First-principles data

A Ti interstitial in BiSbTe₃ in P2/m (chemically ordered alloy) was studied in r2SCAN+rVV10 with HSE06 band edges (remark: an unsure finite-size correction; a lower state may be missing; such peaks were too low in GaN; this method missed its lab check on levels), where its emission peak if radiative (electron capture at charge +3) equals 0.29 eV.
the homogeneous gas-phase protolytic reaction between Rh(CH₂CHCH₂)(CO)₂ and PH₃ producing Rh(PH₂)(CO)₂ and CH₃CHCH₂ was studied in ωB97M-V//ωB97X-D3(BJ) (remark: this method missed its lab check on transition metals' reaction enthalpies), where its reaction enthalpy at 298 K equals 74.4 kJ/mol, its Gibbs energy of reaction at 100 °C and 1 bar equals 58.4 kJ/mol, its Gibbs energy of reaction at 200 °C and 1 bar equals 54.0 kJ/mol, its Gibbs energy of reaction at 300 °C and 1 bar equals 49.6 kJ/mol and its Gibbs energy of reaction at 400 °C and 1 bar equals 45.3 kJ/mol.
P21/c ZrO₂ with 12.5% of the cations replaced by Ce (lattice-matched to the polar phase's (001) plane under +2% biaxial strain, own minimum-energy orientation, cation disorder from a single Zr₂₈Ce₄O₆₄ SQS) was studied in LDA (remark: not checked against measurements), where its energy relative to the polar Pca21 film equals -45.8 meV per formula unit.
Within GGA-PBEsol, tetragonal (P42/nmc) ZrO2 with Y on 6.25% of the cation sites and W on 3.12% of the cation sites (stress-free, one quasi-random Zr29Y2WO64 cell) (remark: the same calculation in r2SCAN+rVV10 missed its lab check) is found to have an energy relative to the polar Pca21 phase of 2.6 meV per formula unit.